a 6-atom Zn cluster on Ru(0001), lowest form found, unreacted with the surface
functional: RPBE
remark: the same calculation in r2SCAN+rVV10 missed its lab check; a larger cell may hold a lower, longer shape
binding energy per atom against isolated adatoms (positive if bound): 0.06 eV
energy to detach one atom as an isolated adatom: 0.21 eV
energy per atom relative to the bulk metal: -0.55 eV
binding energy per atom against free atoms (positive if bound): 1.29 eV
energy to split into adsorbed clusters of 4 and 2 atoms: 0.35 eV
energy to split into adsorbed clusters of 3 and 3 atoms: 0.33 eV

Al6 cluster adsorbed on monolayer WSe₂, lowest-lying isomer found, unreacted with the support
functional: r²SCAN+rVV10
remark: this method missed its lab check; the program warned about an electronic state
binding energy per atom against isolated adatoms (positive if bound): 1.32 eV
energy to detach one atom as an isolated adatom: 2.38 eV

Ta ad-cluster of 6 atoms on Cu(100), lowest-lying isomer found, unreacted with the support
functional: DFT (PBEsol)
remark: the same calculation in r2SCAN+rVV10 missed its lab check; a larger cell may hold a lower, longer shape; rests on an intact structure that is metastable against reacting with the surface
binding energy per atom against isolated adatoms (positive if bound): 2.00 eV
energy to detach one atom as an isolated adatom: 2.37 eV
energy per atom relative to the bulk metal: 1.68 eV
binding energy per atom against free atoms (positive if bound): 7.25 eV
energy to split into adsorbed clusters of 4 and 2 atoms: 2.28 eV
energy to split into adsorbed clusters of 3 and 3 atoms: 2.61 eV

Mo_4/SiO₂(101) (α-cristobalite, 4.9 Si-CH₃ nm⁻²), lowest-lying isomer found, unreacted with the support
functional: HSE06+D3(BJ)//r²SCAN+rVV10
remark: the same calculation in r2SCAN+rVV10 missed its lab check; rests on an intact structure that is metastable against reacting with the surface
binding energy per atom against isolated adatoms (positive if bound): 1.66 eV
energy to split into adsorbed clusters of 2 and 2 atoms: 2.01 eV

a 2-atom Ir cluster on bare TiN(111), ending in Ti, lowest form found, unreacted with the surface
functional: r²SCAN+rVV10
remark: this method missed its lab check; the program warned about an electronic state; the slab's magnetism may be an artefact
binding energy per atom against isolated adatoms (positive if bound): 0.03 eV
energy to detach one atom as an isolated adatom: 0.06 eV

TiC(100)-supported Co_3 cluster (bare support), lowest-lying isomer found, unreacted with the support
functional: r²SCAN+rVV10
remark: this method missed its lab check
binding energy per atom against isolated adatoms (positive if bound): 0.70 eV
energy to detach one atom as an isolated adatom: 1.21 eV
binding energy per atom against free atoms (positive if bound): 3.66 eV

a 5-atom W cluster on bare WC(0001), ending in W, lowest form found, unreacted with the surface
functional: DFT (PBEsol)
remark: the same calculation in r2SCAN+rVV10 missed its lab check
binding energy per atom against isolated adatoms (positive if bound): 0.73 eV
energy to detach one atom as an isolated adatom: 0.67 eV
energy per atom relative to the bulk metal: 1.48 eV
binding energy per atom against free atoms (positive if bound): 7.66 eV
energy to split into adsorbed clusters of 3 and 2 atoms: 1.84 eV

4-atom rhodium cluster supported on bare β-Si₃N₄(0001), lowest-lying isomer found, unreacted with the support
functional: rev-vdW-DF2
remark: the same calculation in r2SCAN+rVV10 missed its lab check; the surface is metastable, as it has a lower form
binding energy per atom against isolated adatoms (positive if bound): 0.12 eV
energy per atom relative to the bulk metal: 0.66 eV
binding energy per atom against free atoms (positive if bound): 5.45 eV
energy to split into adsorbed clusters of 2 and 2 atoms: -0.22 eV